First-principles data

Crystal & System & Theory & Remark & Result \\
\hline
amorphous InGaZnO4 (cooled at 3 K/ps) & O atom (bonded to 2 Ga; to 2 Ga and 1 Zn without the defect; 1.49 Å from the defect) at interstitial H (charge +1; as a hydroxyl; nearest metals Ga at 2.5 Å, Ga at 2.6 Å, In at 2.6 Å, In at 2.7 Å and In at 2.7 Å) & r2SCAN & such values missed their lab check; a learned potential made the glass; the sign means little, as η is near 1 & quadrupole coupling C_Q of ¹⁷O 3.47 MHz; field-gradient asymmetry η 0.98 \\
amorphous In-Ga-O with In:Ga = 2:1 & O atom (bonded to 3 In and 1 Ga; 2.56 Å from the defect) at an O vacancy (charge 0; the missing O was bonded to 4 In; nearest metals In at 1.9 Å, In at 2.1 Å, In at 2.2 Å, In at 2.6 Å and In at 3.6 Å) & HSE06 on r2SCAN geometries & such values missed their lab check; a learned potential made the glass; it may ionize in a larger cell & quadrupole coupling C_Q of ¹⁷O 2.35 MHz \\
amorphous In-Zn oxide (In:Zn = 1:3) & O atom (bonded to 2 In and 2 Zn; 2.92 Å from the defect) at an O vacancy holding two H (charge +2; as one H on metal and a hydroxyl; the missing O was bonded to 3 In and 1 Zn; nearest metals Zn at 2.1 Å, In at 2.1 Å, In at 2.2 Å, In at 2.7 Å and Zn at 2.8 Å) & r2SCAN & such values missed their lab check; a learned potential made the glass & quadrupole coupling C_Q of ¹⁷O 3.02 MHz; field-gradient asymmetry η 0.84 \\
a-Ga$_2$O$_3$ & O atom (bonded to 3 Ga; 2.82 Å from the defect) (the higher in coupling of 2 such) at an O vacancy (charge 0; the missing O was bonded to 3 Ga; nearest metals Ga at 1.4 Å, Ga at 1.6 Å, Ga at 2.1 Å, Ga at 3.0 Å and Ga at 3.4 Å) & HSE06 on r2SCAN geometries & such values missed their lab check; a learned potential made the glass & quadrupole coupling C_Q of ¹⁷O 6.05 MHz \\
amorphous In-Ga oxide (In:Ga = 3:1) & O atom (bonded to 3 In and 1 Ga at 2.07 to 2.26 Å), defect-free, quenched sample 2 & r2SCAN with semicore states & such values missed their lab check; a learned potential made the glass & quadrupole coupling C_Q of ¹⁷O -2.30 MHz \\
a-In–Ga–Zn–O with cation ratio In:Ga:Zn = 1:4:1 & O atom (bonded to 2 Ga and 1 Zn; 2.65 Å from the defect) at an O vacancy (charge 0; the missing O was bonded to 1 In and 1 Ga; nearest metals Ga at 1.6 Å, In at 1.7 Å, Ga at 2.8 Å, Zn at 3.0 Å and Ga at 3.7 Å) & r2SCAN & such values missed their lab check; a learned potential made the glass & quadrupole coupling C_Q of ¹⁷O 4.93 MHz; field-gradient asymmetry η 0.52 \\
amorphous In-Ga-Zn oxide (In:Ga:Zn = 1:3:2) & O atom (bonded to 2 In, 1 Ga and 1 Zn; to 1 In, 1 Ga and 1 Zn without the defect; 3.44 Å from the defect) at interstitial H (charge -1; as a hydroxyl; nearest metals Ga at 2.4 Å, Zn at 2.5 Å, In at 3.1 Å, Ga at 3.4 Å and Zn at 3.7 Å) & HSE06 on r2SCAN geometries & such values missed their lab check; a learned potential made the glass; it may ionize in a larger cell; metals trap two of the electrons, and in HSE06 such forms are almost never as stable as charge +1 & quadrupole coupling C_Q of ¹⁷O -2.10 MHz \\
amorphous In-Ga-O with In:Ga = 1:1 & O atom (bonded to 1 In and 2 Ga; 3.67 Å from the defect) at an O vacancy holding one H (charge -1; as H on metal; the missing O was bonded to 3 In; nearest metals In at 1.6 Å, In at 2.1 Å, Ga at 3.1 Å, In at 3.5 Å and In at 3.6 Å) & r2SCAN & such values missed their lab check; a learned potential made the glass; it may ionize in a larger cell; metals trap two of the electrons, and in HSE06 such forms are almost never as stable as charge +1; the sign means little, as η is near 1 & quadrupole coupling C_Q of ¹⁷O 4.33 MHz; field-gradient asymmetry η 0.97 \\
a-In–Ga–Zn–O with cation ratio In:Ga:Zn = 1:3:6 & O atom (bonded to 2 Ga and 2 Zn; 3.52 Å from the defect) at interstitial H (charge -1; as a hydroxyl; nearest metals Zn at 2.5 Å, Zn at 2.6 Å, Zn at 2.7 Å, Ga at 2.8 Å and Ga at 2.8 Å) & LAK on r2SCAN geometries & such values missed their lab check; a learned potential made the glass; metals trap two of the electrons, and in HSE06 such forms are almost never as stable as charge +1 & quadrupole coupling C_Q of ¹⁷O 2.75 MHz \\
amorphous In-Ga-Zn oxide (In:Ga:Zn = 2:1:2) & O atom (neighbours Ga at 1.86 Å (which has 4 O), Zn at 1.95 Å (4 O), Zn at 2.07 Å (2 O), In at 2.43 Å (6 O); 3.3 Å from the defect) at an O vacancy holding one H (charge -1; as H on metal; the missing O was bonded to 2 In and 2 Zn; nearest metals In at 2.2 Å, In at 2.2 Å, Zn at 2.5 Å, Zn at 2.9 Å and Zn at 3.0 Å) & LAK on r2SCAN geometries & such values missed their lab check; a learned potential made the glass; it may ionize in a larger cell; metals trap two of the electrons, and in HSE06 such forms are almost never as stable as charge +1; includes a lasting rearrangement of the glass; the sign means little, as η is near 1 & quadrupole coupling C_Q of ¹⁷O -1.81 MHz; field-gradient asymmetry η 0.84 \\
amorphous In-Ga-Zn oxide (In:Ga:Zn = 5:1:6) & O atom (bonded to 2 In and 2 Zn; 3.49 Å from the defect) at an O vacancy (charge 0; the missing O was bonded to 3 In and 1 Zn; nearest metals In at 1.5 Å, Zn at 1.8 Å, In at 2.3 Å, In at 2.9 Å and Zn at 3.3 Å) & LAK on r2SCAN geometries & such values missed their lab check; a learned potential made the glass & quadrupole coupling C_Q of ¹⁷O 2.69 MHz \\
amorphous In-Ga-Zn oxide (In:Ga:Zn = 3:1:1) & O atom (bonded to 1 In, 1 Ga and 2 Zn; 2.85 Å from the defect) at an O vacancy (charge 0; the missing O was bonded to 3 In and 1 Ga; nearest metals Ga at 1.6 Å, In at 1.8 Å, In at 2.4 Å, In at 2.7 Å and In at 3.4 Å) & r2SCAN & such values missed their lab check; a learned potential made the glass & quadrupole coupling C_Q of ¹⁷O -2.43 MHz; field-gradient asymmetry η 0.10 \\
amorphous In-Zn oxide (In:Zn = 2:1) & O atom (bonded to 4 In; 2.60 Å from the defect) at an O vacancy (charge +2; the missing O was bonded to 3 In and 1 Zn; nearest metals Zn at 1.9 Å, In at 2.3 Å, In at 2.6 Å, In at 2.7 Å and In at 3.2 Å) & r2SCAN & such values missed their lab check; a learned potential made the glass & quadrupole coupling C_Q of ¹⁷O 4.23 MHz; field-gradient asymmetry η 0.40 \\
a-In–Ga–Zn–O with cation ratio In:Ga:Zn = 2:2:1 & O atom (bonded to 2 In and 1 Ga; 3.94 Å from the defect) at interstitial H (charge +1; as a hydroxyl; nearest metals Zn at 2.3 Å, In at 2.5 Å, Zn at 2.6 Å, In at 2.6 Å and In at 2.8 Å) & HSE06 on r2SCAN geometries & such values missed their lab check; a learned potential made the glass & quadrupole coupling C_Q of ¹⁷O 5.08 MHz \\
amorphous In-Ga-Zn oxide (In:Ga:Zn = 10:1:1) & O atom (bonded to 2 In and 1 Ga at 1.82 to 2.10 Å), defect-free, quenched sample 2 & r2SCAN with semicore states & such values missed their lab check; a learned potential made the glass & quadrupole coupling C_Q of ¹⁷O 5.12 MHz \\
a-In–Ga–Zn–O with cation ratio In:Ga:Zn = 1:1:4 & O atom (bonded to 2 In and 2 Zn; to 1 In, 1 Ga and 2 Zn without the defect; 3.32 Å from the defect) at interstitial H (charge -1; as a hydroxyl; nearest metals Ga at 2.5 Å, In at 2.5 Å, In at 2.6 Å, In at 2.7 Å and Zn at 2.8 Å) & LAK on r2SCAN geometries & such values missed their lab check; a learned potential made the glass; it may ionize in a larger cell; metals trap two of the electrons, and in HSE06 such forms are almost never as stable as charge +1; includes a lasting rearrangement of the glass & quadrupole coupling C_Q of ¹⁷O 1.72 MHz \\
amorphous Ga-Zn-O with Ga:Zn = 1:5 & O atom (bonded to 4 Zn; to 5 Zn without the defect; 3.42 Å from the defect) at an O vacancy (charge 0; the missing O was bonded to 1 Ga and 2 Zn; nearest metals Ga at 1.6 Å, Zn at 1.6 Å, Zn at 1.7 Å, Zn at 3.2 Å and Ga at 3.3 Å) & HSE06 on r2SCAN geometries & such values missed their lab check; a learned potential made the glass & quadrupole coupling C_Q of ¹⁷O -1.89 MHz \\
a-In–Ga–Zn–O with cation ratio In:Ga:Zn = 3:1:2 & O atom (bonded to 3 In and 1 Ga at 1.88 to 2.42 Å), non-defective cell, melt-quench realization 6 & HSE06 on r2SCAN geometries & such values missed their lab check; a learned potential made the glass & quadrupole coupling C_Q of ¹⁷O 2.89 MHz \\
amorphous In-Zn-O with In:Zn = 5:1 & O atom (bonded to 3 In; 2.79 Å from the defect) at an O vacancy holding two H (charge +2; as one H on metal and a hydroxyl; the missing O was bonded to 3 In; nearest metals In at 2.1 Å, In at 2.1 Å, In at 2.3 Å, In at 3.4 Å and In at 3.6 Å) & r2SCAN & such values missed their lab check; a learned potential made the glass; includes a lasting rearrangement of the glass & quadrupole coupling C_Q of ¹⁷O 5.51 MHz; field-gradient asymmetry η 0.17 \\
amorphous Ga-Zn-O with Ga:Zn = 5:1 & O atom (bonded to 2 Ga and 1 Zn at 1.84 to 2.11 Å), non-defective cell, melt-quench realization 2 & LAK on r2SCAN geometries & such values missed their lab check; a learned potential made the glass & quadrupole coupling C_Q of ¹⁷O 4.75 MHz \\
amorphous In-Ga-O with In:Ga = 1:5 & O atom (bonded to 1 In and 2 Ga at 1.83 to 2.08 Å), non-defective cell, melt-quench realization 1 & HSE06 on r2SCAN geometries & such values missed their lab check; a learned potential made the glass & quadrupole coupling C_Q of ¹⁷O 5.70 MHz \\